Calculated properties

formula  system  theory  remark  relaxation energy in charge state 0, from the equilibrium geometry of charge state -1 [eV]  Huang–Rhys factor in charge state 0, starting from the geometry of charge state -1
4H-SiC  Be at the Si position (Be$_{Si}$), at a hexagonal (h) Si lattice site, total spin moment 2 μB in the 0 charge state and 1 μB in the -1 charge state  HSE06  the spin is unsure; from an extrapolated curve; such values missed their lab check  0.31  5.5